Simulation summary

crystal & space group & method & remark & ΔHf [eV per atom] \\
\hline
Mg2Si2P3Sb & C2 & GGA-PBEsol & - & -0.29 \\
Nb2O8SiSr & C2/m, monoclinic & HSE & - & -2.78 \\
Br6MgTh & P-31m, trigonal & r2SCAN+rVV10 & doubtful: it includes the strain energy of another functional's geometry & -2.01 \\
CaO6Sc2Sn & R3, rhombohedral & MACE-MPA-0 (machine-learned potential) & - & -3.01 \\
Ag2MgS4Si & I-42m, tetragonal & LDA & - & -0.72 \\
BaCdMgTe3 & Cmcm, orthorhombic & GGA-PBEsol & - & -0.93 \\
AlCaCoSi2 & I-4m2, tetragonal & LDA & doubtful: it includes the strain energy of another functional's geometry & -0.51 \\
F6NO2Pt & Cmmm, orthorhombic & TM & doubtful: it includes the strain energy of another functional's geometry & -0.98 \\
CuLaP & I4_1md, tetragonal & HSE & - & -1.12 \\
HNaPd2 & Fd-3m, cubic & GGA-PBEsol & - & -0.14 \\
Sc6IrRu3Tl2 & I4mm & vdW-DF & doubtful: it includes the strain energy of another functional's geometry & -0.61 \\
B2BaSe5Sr & P1, triclinic & r²SCAN & - & -1.11 \\